* NiBa2O4 (space group Fd-3m): PBEsol+U magnetic moment 0.57 μB/atom
* MnLaGe (space group P4/nmm), -1% uniaxial strain along [001]: DFT (PBEsol) magnetic moment 0.60 μB/atom
* MoCrF6 (space group R-3): DFT (r2SCAN) magnetic moment 0.75 μB/atom
* Ni5Fe2Cr (space group I4/mmm), -3% biaxial strain in the (001) plane, other dimensions held: optB86b-vdW (remark: doubtful) magnetic moment 0.62 μB/atom
* VSnS3Se (space group Ima2), +2% biaxial strain in the (001) plane: DFT (r2SCAN) magnetic moment 0.19 μB/atom
* Ni2UP2 (space group I4/mmm): hybrid DFT (HSE06) magnetic moment 0.48 μB/atom
* Mn2GeCl6 (space group C2/m), on the lattice of Mn2GeBr6: DFT (LDA) magnetic moment 1.11 μB/atom
* Pd9Fe7 (space group I4/mmm), +1% biaxial strain in the (110) plane, other dimensions held: DFT (PBEsol) (remark: not the ground state) magnetic moment 0.24 μB/atom
* NiPt2Fe (space group I4/mmm): TM magnetic moment 1.12 μB/atom
* AuPd3Fe2 (space group P4/mmm), spins alternating (110) planes: OFR2 magnetic moment 0.00 μB/atom
* MoCsSO6 (space group P312): AM05+SOC magnetic moment 0.04 μB/atom
* RuCo (space group Pmma), on the lattice of RuIr: LAK magnetic moment 1.79 μB/atom
* CuPt6Cr (space group P4/mmm), P4/mmm order with 33% unlike pairs: DFT (PBEsol) magnetic moment 0.23 μB/atom
* MgV5O12 (space group C2), -1% uniaxial strain along [100]: DFT (r2SCAN) magnetic moment 0.17 μB/atom
* RhCs2Cl5 (space group P4/mmm): hybrid DFT (HSE06) magnetic moment 0.00 μB/atom
* Ni5Ir (space group C2/m): r²SCAN-L magnetic moment 0.68 μB/atom